DFT results

Cu$_{12}$AuGa$_{3}$ in No. 123
functional: r2SCAN meta-GGA
Drude plasma frequency: 7.35 eV
Fermi velocity v$_{F}$ (rms): 9.52 ×10⁵ m/s
ρ$_{0λ}$ product: 8.99 ×10⁻¹⁶ Ω m²
minimum plasma frequency: 6.88 eV
Drude plasma energy (maximum over directions): 7.57 eV
ρ × λ (best axis): 8.42 ×10⁻¹⁶ Ω m²